Computed values

Calculations on a neutral C-on-N antisite in CsNiC2N2Br (I4/mmm) (28-atom cell, from the pure elements) with PET-OMat-S (machine-learned potential) yield an energy of formation of 3.00 eV.

With optB88-vdW, we obtain for a neutral vacant Ge site (Vac_Ge) (4-fold site) in Sr₂Cu₄AlGe₃ (P4̄m2, No. 115) (pure-element reservoirs, 30-atom supercell) (remark: doubtful: it includes the strain energy of another functional's geometry) an energy of formation of 1.71 eV.

Calculations on a neutral O vacancy (site 1 of 3) in HfSi2O6 (C2/c) (36-atom cell, from the pure elements) with MACE-MPA-0 (machine-learned potential) yield an energy of formation of 6.32 eV.

Calculations on a neutral vacant C site (Vac_C) (site 2 of 2) in Zr₄AlC₃ (P6₃/mmc, No. 194) (pure-element reservoirs, 48-atom supercell) with hybrid DFT (HSE06) (remark: doubtful: it includes the strain energy of another functional's geometry) yield an energy of formation of 2.62 eV.

Calculations on the neutral O interstitial (Oᵢ) in NaHCN₂ (Pbcm, No. 57) (pure-element reservoirs, 40-atom supercell) with SCAN+rVV10 (remark: doubtful: it includes the strain energy of another functional's geometry) yield an energy of formation of -0.05 eV.

With PET-OMat-S (machine-learned potential), we obtain for a neutral vacant Si site (Vac_Si) in Pd₅Si (Cmcm, No. 63) (supercell size: 36 atoms, chemical potential limit: Si-rich) an energy of formation of 2.43 eV.

Calculations on a neutral N interstitial in UPd5Al2 (Fmmm) (32-atom cell, from the pure elements) with DFT (r2SCAN) (remark: doubtful) yield an energy of formation of 0.26 eV.

With DFT (PBEsol), we obtain for neutral antisite Ge on the vanadium sublattice (Ge_V) (13-fold site) in V₆Ge₂P (P31m, No. 157) (pure-element reservoirs, 27-atom supercell) an energy of formation of 1.86 eV.

With SevenNet-l3i5 (machine-learned potential), we obtain for a neutral Ag vacancy in Li2CaAg2As2 (R-3m) (28-atom cell, from the pure elements) an energy of formation of 0.56 eV.

With DFT (PBEsol), we obtain for a neutral N interstitial in Nb3W3Mo2 (Immm) (32-atom cell, from the pure elements) an energy of formation of -0.40 eV.

With r2SCAN+SOC, we obtain for neutral antisite Au on the Zn sublattice (Au_Zn) in RuAuZn₂ (P4/mmm, No. 123) (pure-element reservoirs, 32-atom supercell) (remark: doubtful: it includes the strain energy of another functional's geometry) an energy of formation of 1.38 eV.

Calculations on a neutral Sn vacancy in PtCuZn3Sn2 (P63/mmc) (42-atom cell, from the pure elements) with DFT (LDA) (remark: doubtful: it includes the strain energy of another functional's geometry) yield an energy of formation of 2.20 eV.

With DFT (r2SCAN), we obtain for a neutral vacant Ag site (Vac_Ag) (next to 2 Ag and 10 Au) in Au₇Ag₅ (C2/m, No. 12) (supercell size: 36 atoms, chemical potential limit: Au-rich) an energy of formation of 0.55 eV.

With DFT (PBEsol), we obtain for a neutral vacant Ga site (Vac_Ga) (site 1 of 2) in Ga₄Al₃Sb₇ (R3, No. 146) (pure-element reservoirs, 28-atom supercell) an energy of formation of 2.30 eV.

Calculations on a neutral Ga interstitial in Ca3Ga2Ge2 (Immm) (35-atom cell, from the pure elements) with DFT (r2SCAN) yield an energy of formation of 1.78 eV.

With DFT (LDA), we obtain for neutral antisite Ni on the Cu sublattice (Ni_Cu) (14-fold site) in YNi₄Cu₈ (C2/m, No. 12) (pure-element reservoirs, 26-atom supercell) (remark: doubtful: it includes the strain energy of another functional's geometry) an energy of formation of 0.03 eV.

Calculations on neutral antisite Ni on the Ta sublattice (Ni_Ta) in TaNiSi (Pnma, No. 62) (pure-element reservoirs, 24-atom supercell) with DFT (LDA) (remark: doubtful: it includes the strain energy of another functional's geometry) yield an energy of formation of 1.61 eV.

With DFT (PBEsol), we obtain for neutral antisite Nb on the K sublattice (Nb_K) (site 2 of 2) in K₃TiNb₂O₉ (P3̄m1, No. 164) (pure-element reservoirs, 30-atom supercell) an energy of formation of -1.40 eV.

With DFT (r2SCAN), we obtain for a neutral vacant Mg site (Vac_Mg) in MgLaSi₂ (I4₁/amd, No. 141) (pure-element reservoirs, 32-atom supercell) an energy of formation of 1.56 eV.

With DFT (r2SCAN), we obtain for neutral interstitial Te (Teᵢ) in TiMo₃S₆Te₂ (P1, No. 1) (pure-element reservoirs, 24-atom supercell) (remark: doubtful: it includes the strain energy of another functional's geometry) an energy of formation of 3.42 eV.

Calculations on a neutral Pb vacancy (site 2 of 3) in Pb5SnTe6 (P2/m) (24-atom cell, from the pure elements) with PET-OMAD-S (machine-learned potential) yield an energy of formation of 1.42 eV.

With r2SCAN+D3(BJ), we obtain for neutral antisite Ga on the P sublattice (Ga_P) (next to 2 Al and 2 Ga) in Ga₅Al₃P₂As₆ (Pm, No. 6) (pure-element reservoirs, 32-atom supercell) (remark: doubtful: it includes the strain energy of another functional's geometry) an energy of formation of 2.86 eV.

With DFT (PBEsol), we obtain for a neutral Nb interstitial in Li2BaNb2O7 (I4/mmm) (24-atom cell, from the pure elements) (remark: doubtful: a label or description may not fit the structure that was computed) an energy of formation of 0.17 eV.

Calculations on a neutral Sb vacancy in GaGe2Sb (I-42d) (32-atom cell, from the pure elements) with SevenNet-0 (machine-learned potential) yield an energy of formation of 1.41 eV.

With SevenNet-0 (machine-learned potential), we obtain for a neutral vacant Sb site (Vac_Sb) in ZrNbSb (I4/mmm, No. 139) (pure-element reservoirs, 30-atom supercell) an energy of formation of 3.03 eV.

With r2SCAN+D4, we obtain for a neutral vacant Ba site (Vac_Ba) in BaZnCl₄ (Pbcn, No. 60) (pure-element reservoirs, 24-atom supercell) (remark: doubtful: it includes the strain energy of another functional's geometry) an energy of formation of 11.30 eV.

Calculations on a neutral vacant Cl site (Vac_Cl) (site 2 of 3) in TaCl₄ (C2/m, No. 12) (supercell size: 40 atoms, chemical potential limit: Cl-rich) with rVV10 yield an energy of formation of 3.44 eV.

With TM, we obtain for a neutral Sn interstitial in Sr2Pd3InSn4 (P-4m2) (30-atom cell, from the pure elements) (remark: doubtful: it includes the strain energy of another functional's geometry) an energy of formation of 0.62 eV.

With OFR2, we obtain for a neutral Sn-on-In antisite in Ag8In2Sn (P-1) (33-atom cell, from the pure elements) (remark: doubtful: it includes the strain energy of another functional's geometry) an energy of formation of 0.29 eV.

With DFT (r2SCAN), we obtain for a neutral Ag vacancy in K4AgAuP2 (C2/m) (32-atom cell, from the pure elements) an energy of formation of 1.30 eV.

With DFT (r2SCAN), we obtain for neutral interstitial Sc (Scᵢ) in Sc₇P₃ (P6₃mc, No. 186) (supercell size: 40 atoms, chemical potential limit: Sc-rich) an energy of formation of 3.63 eV.

With PET-OMat-S (machine-learned potential), we obtain for a neutral Te vacancy (site 1 of 3) in MgCd3SeTe3 (Pmm2) (32-atom cell, from the pure elements) an energy of formation of 2.43 eV.